DFT results

CdZn2Al2O6 (R3m) by GGA-PBE → conduction-band effective mass 0.28 m0
Be1 Hg3 Te6 Zn2 (Cm, no. 8) by GLLB-SC → conduction-band effective mass 0.04 m0
Al3 O6 Y1 (R3, no. 146) by SCAN → conduction-band effective mass 0.47 m0
As2 O8 Si1 Te1 (Pm, no. 6) by RPBE → conduction-band effective mass 0.88 m0
Mg4 O8 Ti1 Zr1 (C2/m, no. 12) by r²SCAN (remark: doubtful) → conduction-band effective mass 1.92 m0
YInAl2O6 (P-3m1) by DFT-LDA → conduction-band effective mass 0.41 m0
ZrSSe, sheet, +1.5% biaxial strain in its plane by optB88-vdW → conduction-band effective mass 0.49 m0
germanium disulphide (GeS₂), 2D sheet by revPBE+D3(BJ) → conduction-band effective mass 0.31 m0